{"formula": "Co5Ni2Cu", "sg": "P3m1, trigonal", "case": "constrained to the Co5Ag2Cu lattice", "xc": "DFT-LDA", "density of states N(E) averaged over approximately EF ± 0.2 eV [states/eV per atom]": 1.066, "near-EF spin polarization [%]": -66.94, "maximum spin magnetic moment on a single atom [μB]": 1.711}